First-principles data

With r²SCAN+SOC, we obtain for TaSiAs (P4/nmm, No. 129) (remark: The undoped crystal's own electrons and holes change the coefficient by 10 μV/K or more up to 10²¹ per cm³ at 300 K, up to 10²¹ at 600 K and up to 10²¹ at 900 K, and the second set's often at heavier doping and lower temperature too. Those values hang on the overlap, and on giving electrons and holes the same relaxation time. r2SCAN can close a real gap. HSE06 gives these bands no gap) an undoped electrical conductivity over relaxation time at 300 K of 100 ×10¹⁸ per Ω m s, an undoped electrical conductivity over relaxation time at 600 K of 110 ×10¹⁸ per Ω m s and an undoped electrical conductivity over relaxation time at 900 K of 120 ×10¹⁸ per Ω m s.